{"formula": "reaction Ni(acac)2(g) + 2 SiH2I2(g) → NiSi2(s) + 3 C2H2(g) + 4 CO(g) + 4 H2(g) + 4 HI(g)", "case": "acac: acetylacetonate", "xc": "ωB97M-V with measured sublimation enthalpies and rev-vdW-DF2's formation energy of the solid", "remark": "this method missed its lab check", "enthalpy change of the reaction at 298 K [eV]": 11.69}
{"formula": "the reaction Ir(CH2CHCH2)(CO)3(g) + AlI3(g) + 1/2 H2(g) → IrAl(s) + CH3CHCH2(g) + 3 CO(g) + 3/2 I2(g)", "xc": "ωB97M-V with measured sublimation enthalpies and rev-vdW-DF2's formation energy of the solid", "remark": "this method missed its lab check", "enthalpy change of the reaction at 298 K [eV]": 1.74}
{"formula": "the reaction Mo(C6H6)2(g) + 2 SiH3N(CH3)2(g) → MoSi2(s) + 2 C6H6(g) + 2 CH3NCH2(g) + 4 H2(g)", "xc": "CCSD(T) with measured sublimation enthalpies and rev-vdW-DF2's formation energy of the solid", "enthalpy change of the reaction at 298 K [eV]": -0.90}
{"formula": "reaction Ru(acac)2(CO)2(g) + 2 SiH(CH3)3(g) → Ru(s) + 2 SiH3OC(CH3)(CHC(CH3)(O))(g) + 7/2 C2H4(g) + CO2(g)", "case": "acac: acetylacetonate", "xc": "CCSD(T) with measured sublimation enthalpies", "enthalpy change of the reaction at 298 K [eV]": 4.42}
{"formula": "reaction Ru(acac)2(CO)2(g) + SiH3CH3(g) → RuSi(s) + 7/5 CH2CCCCH2(g) + 6 CO(g) + 36/5 H2(g)", "case": "acac: acetylacetonate", "xc": "ωB97M(2) with measured sublimation enthalpies and rev-vdW-DF2's formation energy of the solid", "remark": "the same calculation in ωB97M-V missed its lab check", "enthalpy change of the reaction at 298 K [eV]": 10.92}
{"formula": "reaction Rh(CH2CHCH2)(CO)2(g) + 3 O3(g) → Rh(s) + 5/6 CH3CHCH2(g) + 5/2 CO2(g) + 3 O2(g)", "xc": "ωB97M-V with measured sublimation enthalpies", "remark": "this method missed its lab check", "enthalpy change of the reaction at 298 K [eV]": -13.94}
{"formula": "reaction Ir(MeCp)(chd)(g) + 63/4 O2(g) → Ir(s) + 12 CO2(g) + 15/2 H2O(g)", "case": "chd: 1,3-cyclohexadiene", "xc": "ωB97M(2) with measured sublimation enthalpies", "remark": "the same calculation in ωB97M-V missed its lab check", "enthalpy change of the reaction at 298 K [eV]": -67.99}
{"formula": "reaction of Mo(CH2CHCH2)4 gas with 6 N2H4 gas to form solid molybdenum, 12 HCN(g) and 16 H2(g)", "xc": "CCSD(T) with measured sublimation enthalpies", "enthalpy change of the reaction at 298 K [eV]": 6.96}
{"formula": "overall reaction NbCl5(g) + (13/2) SiH3Cl(g) = NbSi2(s) + (5/4) SiCl4(g) + (13/4) SiH2Cl2(g) + (13/2) H2(g)", "xc": "ωB97M(2) with measured sublimation enthalpies and rev-vdW-DF2's formation energy of the solid", "remark": "the same calculation in ωB97M-V missed its lab check", "enthalpy change of the reaction at 298 K [eV]": -3.64}
{"formula": "reaction Al(C2H5)3(g) + Rh(CH2CHCH2)(CO)2(g) → RhAl(s) + CH3CHCH2(g) + 3 C2H4(g) + 2 CO(g) + H2(g)", "xc": "ωB97M-V with measured sublimation enthalpies and rev-vdW-DF2's formation energy of the solid", "remark": "this method missed its lab check", "enthalpy change of the reaction at 298 K [eV]": -0.06}
{"formula": "reaction 3 IrF6(g) + 19/6 Si3H8(g) → Ir3Si5(s) + 9/2 SiF4(g) + 38/3 H2(g)", "xc": "CCSD(T) with measured sublimation enthalpies and rev-vdW-DF2's formation energy of the solid", "enthalpy change of the reaction at 298 K [eV]": -55.44}
{"formula": "reaction Ti(C6H6)2(g) + AlH3(N(CH3)3)(g) → TiAl(s) + 11/6 C6H6(g) + N(CH3)3(g) + CH4(g)", "xc": "ωB97M(2) with measured sublimation enthalpies and rev-vdW-DF2's formation energy of the solid", "remark": "the same calculation in ωB97M-V missed its lab check", "enthalpy change of the reaction at 298 K [eV]": -1.63}
{"formula": "the reaction 2 Ni(iPr-dad)2(g) + 1/2 Si2Cl6(g) → Ni2Si(s) + 4 CH3CHCH2(g) + 4 CH3CN(g) + 4 C2H2(g) + 4 HCN(g) + 13/2 H2(g) + 3 HCl(g)", "case": "iPr-dad: 1,4-diisopropyl-1,4-diazabutadiene", "xc": "ωB97M(2) with measured sublimation enthalpies and rev-vdW-DF2's formation energy of the solid", "remark": "the same calculation in ωB97M-V missed its lab check", "enthalpy change of the reaction at 298 K [eV]": 20.05}
{"formula": "the reaction 3/2 [RhCl(CO)2]2(g) + 11/2 SiH4(g) → Rh3Si4(s) + 3/2 SiCl2(g) + 6 CO(g) + 11 H2(g)", "xc": "ωB97M-V with measured sublimation enthalpies and rev-vdW-DF2's formation energy of the solid", "remark": "this method missed its lab check", "enthalpy change of the reaction at 298 K [eV]": -4.11}
{"formula": "the reaction Ti(CH3CH(CH3)O)4(g) + 3 SiH3Cl(g) → TiSi2(s) + SiHCl3(g) + 4 CH3C(CH3)O(g) + 6 H2(g)", "xc": "ωB97M(2) with measured sublimation enthalpies and rev-vdW-DF2's formation energy of the solid", "remark": "the same calculation in ωB97M-V missed its lab check", "enthalpy change of the reaction at 298 K [eV]": 4.22}
{"formula": "net reaction Ni(PF3)4(g) + SiH2I2(g) = NiSi(s) + 4PF3(g) + 2HI(g)", "xc": "ωB97M-V with measured sublimation enthalpies and rev-vdW-DF2's formation energy of the solid", "remark": "this method missed its lab check", "enthalpy change of the reaction at 298 K [eV]": 1.11}